Task: estimate the r2SCAN result for Sn on Ga's site next to a vacancy of Ga in zinc-blende GaAs (space group F-43m) (in the lowest form on its migration path) (remark: a rival form or path lies close; this method missed its lab check).
Answer: algebraically smallest eigenvalue of P_ij, the elastic dipole tensor, in the -2 charge state with E_F at the valence-band edge (positive if the crystal expands) -2.8 eV, intermediate principal component of the defect elastic dipole in charge state -2, Fermi energy at the valence-band maximum, positive for a defect that expands the host -2.1 eV and maximum principal elastic dipole, charge -2, E_F − E_VBM = 0 (positive for expansion) -1.6 eV